[DFT (PBEsol)] Hg3S2Se [No. 44]: ρ_calc = 7.790 g/cm3, ⟨d_NN⟩ = 2.561 Å, lattice parameter along the a axis = 4.212 Å, lattice constant b = 12.65 Å, length of lattice vector c = 5.960 Å, ⟨d_NN⟩ (Hg site, 4-fold coordination) = 2.582 Å
[DFT (PBEsol)] Zn2VGe2 [No. 44]: ρ_calc = 6.516 g/cm3, ⟨d_NN⟩ = 2.445 Å, lattice parameter along the a axis = 4.086 Å, lattice constant b = 5.681 Å, length of lattice vector c = 7.179 Å, ⟨d_NN⟩ (V site, 12-fold coordination) = 2.788 Å
[DFT (PBEsol)] LuGaAl2O6 [Cm]: ρ_calc = 6.049 g/cm3, ⟨d_NN⟩ = 1.849 Å, lattice parameter along the a axis = 13.37 Å, lattice constant b = 2.997 Å, length of lattice vector c = 5.670 Å, β (conventional cell) = 107.5 degrees
[DFT (PBEsol)] HfVN2 [No. 123], spins antiparallel between neighbouring (001) planes: ρ_calc = 10.52 g/cm3, ⟨d_NN⟩ = 2.163 Å
[DFT (PBEsol)] HfCrCN [No. 156]: ρ_calc = 10.67 g/cm3, ⟨d_NN⟩ = 2.108 Å, lattice parameter along the a axis = 2.890 Å, length of lattice vector c = 5.521 Å, ⟨d_NN⟩ (Cr site, 6-fold coordination) = 2.061 Å
[rev-vdW-DF2] tin telluride [No. 63]: ρ_calc = 6.423 g/cm3, ⟨d_NN⟩ = 2.944 Å, lattice parameter along the a axis = 4.513 Å, lattice constant b = 12.37 Å, length of lattice vector c = 4.563 Å, ⟨d_NN⟩ (Te site, 5-fold coordination) = 3.157 Å; vs measured: SnTe (cubic, Fm-3m): density 6.45 g/cm³
[DFT (PBEsol)] HfMo2CN2 [No. 164]: ρ_calc = 10.86 g/cm3, ⟨d_NN⟩ = 2.184 Å, lattice parameter along the a axis = 3.101 Å, length of lattice vector c = 7.532 Å, ⟨d_NN⟩ (Mo site, 6-fold coordination) = 2.186 Å
[DFT (PBEsol)] manganese nickel nitride [No. 221] (remark: doubtful): ρ_calc = 7.589 g/cm3
[DFT (PBEsol)] ordered Zr0.5Ti0.5As [No. 156], ordered, space group P3m1, 32% unlike pairs: ρ_calc = 6.534 g/cm3, ⟨d_NN⟩ = 2.589 Å, lattice parameter along the a axis = 3.699 Å, length of lattice vector c = 24.79 Å
[DFT (PBE)] KRbCd2F6 [Fm-3m]: ρ_calc = 4.267 g/cm3, ⟨d_NN⟩ = 2.428 Å, lattice parameter along the a axis = 8.969 Å, ⟨d_NN⟩ (Cd site, 6-fold coordination) = 2.242 Å
[DFT (PBEsol)] Li4Mn4PAs3 [No. 38]: ρ_calc = 4.960 g/cm3, ⟨d_NN⟩ = 2.434 Å, lattice parameter along the a axis = 3.659 Å, lattice constant b = 7.303 Å, length of lattice vector c = 12.61 Å, ⟨d_NN⟩ (Mn site, 4-fold coordination) = 2.360 Å
[DFT (LDA)] CuAlSSe [No. 160]: ρ_calc = 4.361 g/cm3, ⟨d_NN⟩ = 2.250 Å, lattice parameter along the a axis = 3.800 Å, length of lattice vector c = 18.41 Å, ⟨d_NN⟩ (Cu site, 4-fold coordination) = 2.300 Å